Computed values

We ran PBEsol on a (010)-oriented LaSeO₃F surface (P2₁/m) (14.7-Å-thick slab) (remark: doubtful: the cells may differ in a second way, such as a distortion that only some of them made, so their differences needn't come from the stated change) and found that its surface energy γ is 0.36 J m⁻². When the (100) surface of Hf2Ta3VC6 (C2/m) (4.7 Å film) is calculated with r2SCAN+SOC (remark: doubtful: it includes the strain energy of another functional's geometry), the surface energy γ is 3.74 J m⁻². We ran HSE06 on a (100)-oriented Ba₅Sr₄ surface (I4/mmm) (7.2-Å-thick slab) (remark: doubtful: it includes the strain energy of another functional's geometry) and found that its surface energy γ is 0.32 J m⁻². We ran SevenNet-0 (machine-learned potential) on a (010)-oriented CaPtGa₂ surface (Cmcm) (5.0-Å-thick slab) and found that its surface energy γ is 0.53 J m⁻². We ran HSE12 on a (101̄1)-oriented rhombohedral Po surface (13.1-Å-thick slab) (remark: doubtful: it includes the strain energy of another functional's geometry) and found that its surface energy γ is 0.22 J m⁻². We ran SOGGA on a (110)-oriented Ca₃Au₄Ge₂ surface (C2/m) (8.2-Å-thick slab) (remark: doubtful: it includes the strain energy of another functional's geometry) and found that its surface energy γ is 1.08 J m⁻². We ran vdW-DF3-opt1 on a (101)-oriented Ni₂AuSn surface (I4/mmm) (13.2-Å-thick slab) (remark: doubtful: it includes the strain energy of another functional's geometry) and found that its surface energy γ is 1.27 J m⁻². When a (100)-oriented Ni₃Sb surface (I4/mmm) (3.7-Å-thick slab) is calculated with r2SCAN, the surface energy γ is 1.69 J m⁻². When a (110)-oriented Sc₅Co₄Ga surface (P4/mmm) (8.8-Å-thick slab) is calculated with HSE06 (remark: doubtful: it includes the strain energy of another functional's geometry), the surface energy γ is 1.76 J m⁻². When a (100)-oriented Au₄InSnSb₂ surface (I4/mmm) (8.5-Å-thick slab) is calculated with r2SCAN, the surface energy γ is 0.41 J m⁻². We ran SevenNet-0 (machine-learned potential) on a (112̄0)-oriented La₂SbSe surface (R3̄m) (4.4-Å-thick slab) and found that its surface energy γ is 0.68 J m⁻². When the (001) surface of MgGeN2 (P21/c) (8.3 Å film) is calculated with HSE12 (remark: doubtful: it includes the strain energy of another functional's geometry), the surface energy γ is 2.07 J m⁻². When the (001) surface of HfNbAg (P4/nmm) (9.6 Å film) is calculated with HSE06 (remark: doubtful: it includes the strain energy of another functional's geometry), the surface energy γ is 3.33 J m⁻². We ran r2SCAN on a (112̄0)-oriented BaZnAl₂ surface (R3̄m) (4.3-Å-thick slab) and found that its surface energy γ is 0.69 J m⁻². We ran HSE06 on a (110)-oriented Rb₂PdF₃Br surface (Amm2) (7.2-Å-thick slab) (remark: doubtful: the cells may differ in a second way, such as a distortion that only some of them made, so their differences needn't come from the stated change) and found that its surface energy γ is 0.17 J m⁻². When a (101)-oriented MgTi surface (P4/nmm) (13.7-Å-thick slab) is calculated with HSE06 (remark: doubtful: it includes the strain energy of another functional's geometry), the surface energy γ is 1.43 J m⁻².